{"formula": "La3CuGe3", "sg": "Imm2, no. 44", "case": "(001) plane strained biaxially by -1%", "xc": "BLYP", "calculated band-gap energy [eV]": 0.0}
{"formula": "Y2Sc3In2N7", "sg": "R3m, no. 160", "xc": "HSE06", "calculated band-gap energy [eV]": 1.7}